interstitial O₂ in amorphous In-Zn-O (In:Zn = 5:1), EF = E_CBM, with respect to O₂(g)
functional: DFT (r2SCAN)
remark: a learned potential made the glass; not checked against measurements, and a related check on crystals missed; without dispersion
site-to-site standard deviation of the formation energy E_f in the 0 charge state (sites beside voids): 0.26 eV
site-to-site standard deviation of the formation energy E_f in the -1 charge state (sites beside voids): 0.34 eV
site-to-site standard deviation of the formation energy E_f in the -2 charge state (sites beside voids): 0.34 eV

interstitial molecular H₂ in amorphous InGaZnO₄ quenched at 270 K/ps, EF = E_CBM, with respect to H₂(g)
functional: DD-PBE0
remark: a learned potential made the glass; not checked against measurements
formation energy SD across sites bordering voids (H₂ undissociated, charge state 0): 0.12 eV